First-principles data

## triclinic V3W(PO4)6 in P1, triclinic
r2SCAN+U and HSE06 results
remark: signs depend on the cell's orientation
e11: 0.45 C/m²
e12: -0.08 C/m²
e13: 0.16 C/m²
e14: 0.04 C/m²
e15: 0.01 C/m²
e16: 0.03 C/m²

## triclinic magnesium vanadium oxide MgV3O6 in P1, triclinic
r2SCAN+U and HSE06 results
remark: signs depend on the cell's orientation
e21: 0.22 C/m²
e22: -0.16 C/m²
e23: 0.21 C/m²
e24: 0.31 C/m²
e25: 0.12 C/m²
e26: -0.30 C/m²

## triclinic BaAg2SnSe3S in P1, triclinic
r2SCAN+rVV10 and r2SCAN results
remark: signs depend on the cell's orientation
e31: 0.08 C/m²
e32: -0.05 C/m²
e33: 0.09 C/m²
e34: -0.07 C/m²
e35: -0.02 C/m²
e36: 0.00 C/m²

## TmNiSb in F-43m
r2SCAN meta-GGA results
remark: signs depend on the cell's orientation
e14: 0.31 C/m²

## triclinic BaAu2SnSe3S in P1, triclinic
r2SCAN+rVV10 and r2SCAN results
remark: signs depend on the cell's orientation
e21: -0.11 C/m²
e22: -0.02 C/m²
e23: 0.09 C/m²
e24: 0.00 C/m²
e25: 0.02 C/m²
e26: 0.00 C/m²

## LaGaSe2 in Cm
r2SCAN+rVV10 and r2SCAN results
remark: signs depend on the cell's orientation
e31: -0.18 C/m²
e32: -0.16 C/m²
e33: 0.39 C/m²
e35: -0.01 C/m²

## triclinic BaYMgNbO6 in P1, triclinic
r2SCAN meta-GGA results
remark: signs depend on the cell's orientation
e21: 0.10 C/m²
e22: 0.98 C/m²
e23: 0.25 C/m²
e24: -0.19 C/m²
e25: -0.16 C/m²
e26: 0.22 C/m²

## triclinic lutetium yttrium oxide Lu3Y13O24 in P1, triclinic
r2SCAN meta-GGA results
remark: signs depend on the cell's orientation
e31: 0.01 C/m²
e32: 0.01 C/m²
e33: 0.02 C/m²
e34: 0.00 C/m²
e35: 0.00 C/m²
e36: 0.01 C/m²

## monoclinic BiVO4 (bismuth vanadate) in C2, monoclinic
r2SCAN meta-GGA results
remark: signs depend on the cell's orientation
e14: 0.01 C/m²
e16: 0.70 C/m²
e21: 1.09 C/m²
e22: 1.00 C/m²
e23: 1.05 C/m²
e25: 0.39 C/m²

## orthorhombic scandium indium sulfide ScInS3 in Cmc2_1, orthorhombic
r2SCAN+rVV10 and r2SCAN results
remark: signs depend on the cell's orientation
e15: 0.27 C/m²
e24: 0.11 C/m²
e31: 0.24 C/m²
e32: 0.12 C/m²
e33: -0.02 C/m²

## rhombohedral cadmium zinc selenide CdZnSe2 in R3m, rhombohedral
r2SCAN+rVV10 and r2SCAN results
remark: signs depend on the cell's orientation
e15: -0.10 C/m²
e22: -0.09 C/m²
e31: -0.08 C/m²
e33: 0.14 C/m²

## triclinic Cu2InAlSe3S in P1, triclinic
r2SCAN meta-GGA results
remark: signs depend on the cell's orientation
e21: 0.00 C/m²
e22: -0.01 C/m²
e23: -0.03 C/m²
e24: 0.01 C/m²
e25: 0.13 C/m²
e26: 0.03 C/m²

## hexagonal tungsten molybdenum selenide WMoSe4 in P-6m2, hexagonal
r2SCAN+rVV10 and r2SCAN results
remark: signs depend on the cell's orientation
e22: -0.43 C/m²

## SrRuTeO6 in P312
r2SCAN and HSE06 results
remark: signs depend on the cell's orientation
e14: -0.01 C/m²
e22: -0.12 C/m²

## orthorhombic lanthanum yttrium vanadium oxide LaY3V4O16 in C222, orthorhombic
r2SCAN meta-GGA results
remark: signs depend on the cell's orientation
e14: 0.03 C/m²
e25: -0.02 C/m²
e36: -0.02 C/m²

## triclinic copper iron vanadium oxide Cu3Fe4V6O24 in P1, triclinic
r2SCAN+U and HSE06 results
remark: signs depend on the cell's orientation
e31: -0.22 C/m²
e32: 0.06 C/m²
e33: 0.10 C/m²
e34: 0.16 C/m²
e35: -0.06 C/m²
e36: -0.09 C/m²

## ferroelectric orthorhombic zirconia
r2SCAN meta-GGA results
remark: signs depend on the cell's orientation
e15: 0.30 C/m²
e24: -0.75 C/m²
e31: 1.95 C/m²
e32: 1.91 C/m²
e33: 1.49 C/m²

## trigonal magnesium cadmium sulfide MgCdS2 in P3m1, trigonal
r2SCAN meta-GGA results
remark: signs depend on the cell's orientation
e15: 0.19 C/m²
e22: -0.05 C/m²
e31: 0.24 C/m²
e33: -0.49 C/m²

## Ag2CdGeTe2Se2 in C2
r2SCAN+rVV10 and r2SCAN results
remark: signs depend on the cell's orientation
e14: -0.10 C/m²
e16: 0.17 C/m²
e21: 0.18 C/m²
e22: 0.06 C/m²
e23: -0.15 C/m²
e25: -0.07 C/m²

## monoclinic Cu2ZnSiTe3S in Cm, monoclinic
r2SCAN meta-GGA results
remark: signs depend on the cell's orientation
e31: 0.17 C/m²
e32: -0.03 C/m²
e33: 0.06 C/m²
e35: 0.00 C/m²

## monoclinic V2O5 (vanadium pentoxide) in Cc, monoclinic
r2SCAN meta-GGA results
remark: signs depend on the cell's orientation
e11: -0.51 C/m²
e12: -0.07 C/m²
e13: -0.09 C/m²
e15: -0.16 C/m²
e24: -0.01 C/m²
e26: -0.22 C/m²

## MgGeF4 in C2
r2SCAN+rVV10 and r2SCAN results
remark: signs depend on the cell's orientation
e34: 0.19 C/m²
e36: -0.29 C/m²

## monoclinic LiScP2O7 (lithium scandium pyrophosphate) in P2_1, monoclinic
r2SCAN meta-GGA results
remark: signs depend on the cell's orientation
e14: 0.10 C/m²
e16: 0.09 C/m²
e21: 0.24 C/m²
e22: 0.10 C/m²
e23: 0.12 C/m²
e25: 0.01 C/m²

## orthorhombic dysprosium silver selenide DyAgSe2 in P2_12_12_1, orthorhombic
r2SCAN meta-GGA results
remark: signs depend on the cell's orientation
e14: 0.05 C/m²
e25: -0.04 C/m²
e36: -0.11 C/m²

## tetragonal Be2SnGeP4 in I-4, tetragonal
r2SCAN meta-GGA results
remark: signs depend on the cell's orientation
e14: -0.09 C/m²
e15: -0.01 C/m²
e31: -0.02 C/m²
e36: -0.08 C/m²

## LBO (lithium triborate) in Pna2_1, orthorhombic
r2SCAN meta-GGA results
remark: signs depend on the cell's orientation
e15: 0.24 C/m²
e24: 0.02 C/m²
e31: 0.43 C/m²
e32: -0.51 C/m²
e33: 0.32 C/m²

## Ba2Ti6O11N2 in Cm
r2SCAN meta-GGA results
remark: signs depend on the cell's orientation
e11: 0.10 C/m²
e12: 0.08 C/m²
e13: -0.18 C/m²
e15: 0.18 C/m²
e24: 0.63 C/m²
e26: 0.05 C/m²

## chalcopyrite BeSiN2 in I-42d
r2SCAN meta-GGA results
remark: signs depend on the cell's orientation
e14: -0.11 C/m²
e36: -0.08 C/m²

## triclinic ZnInAlTe2Se2 in P1, triclinic
r2SCAN+rVV10 and r2SCAN results
remark: signs depend on the cell's orientation
e11: 0.04 C/m²
e12: 0.02 C/m²
e13: 0.00 C/m²
e14: -0.11 C/m²
e15: 0.02 C/m²
e16: 0.00 C/m²

## triclinic yttrium niobium oxide Y11Nb3O24 in P1, triclinic
r2SCAN meta-GGA results
remark: signs depend on the cell's orientation
e31: 0.42 C/m²
e32: 0.04 C/m²
e33: 0.47 C/m²
e34: 0.81 C/m²
e35: 0.01 C/m²
e36: -0.30 C/m²

## monoclinic Mg(IO3)2 (magnesium iodate) in P2_1, monoclinic
r2SCAN meta-GGA results
remark: signs depend on the cell's orientation
e14: 0.09 C/m²
e16: 0.69 C/m²
e21: 0.70 C/m²
e22: 1.00 C/m²
e23: 0.82 C/m²
e25: 0.07 C/m²

## MgBeSe2 in Cm
r2SCAN meta-GGA results
remark: signs depend on the cell's orientation
e31: -0.04 C/m²
e32: 0.02 C/m²
e33: -0.02 C/m²
e35: -0.03 C/m²